DFT results

1. neutral Sc atom interacting with a neutral Y atom in vacuum, head-on impact, CM-frame energies, lowest electronic state obtained: scalar-relativistic MP2 (remark: not checked against measurements) closest-approach distance at 1000 eV 0.565 Å
2. neutral C atom interacting with a neutral Tl atom in vacuum, head-on impact, CM-frame energies, lowest electronic state obtained: scalar-relativistic PBE0 (remark: not checked against measurements; lacks spin-orbit coupling, which matters here) closest-approach distance at 1 eV 1.640 Å, closest-approach distance at 3 eV 1.542 Å, closest-approach distance at 10 eV 1.357 Å, closest-approach distance at 30 eV 1.141 Å, closest-approach distance at 100 eV 0.886 Å
3. neutral Ni atom interacting with a neutral Ag atom in vacuum, head-on impact, CM-frame energies, lowest electronic state obtained: scalar-relativistic PBE0 (remark: not checked against measurements) closest-approach distance at 1 eV 1.858 Å, closest-approach distance at 3 eV 1.747 Å, closest-approach distance at 10 eV 1.555 Å, closest-approach distance at 30 eV 1.333 Å, closest-approach distance at 100 eV 1.069 Å, closest-approach distance at 300 eV 0.830 Å
4. neutral Pd atom interacting with a neutral Hf atom in vacuum, head-on impact, CM-frame energies, lowest electronic state obtained: scalar-relativistic MP2 (remark: not checked against measurements; lacks spin-orbit coupling, which matters here) closest-approach distance at 30 eV 1.390 Å